First-principles data

According to LAK on r2SCAN geometries, an O atom (bonded to 1 In and 2 Ga; to 1 In and 3 Ga without the defect; 3.57 Å from the defect) at interstitial H (charge -1; as H on metal; nearest metals In at 1.9 Å, In at 2.3 Å, Ga at 3.2 Å, In at 3.2 Å and In at 3.3 Å) in amorphous InGaZnO$_{4}$ with a low mass density of 5.53 g cm⁻³ (remark: such values missed their lab check; a learned potential made the glass; usually not the lowest form at this charge; the sign means little, as η is near 1) has a quadrupole coupling C_Q of ¹⁷O of 3.75 MHz.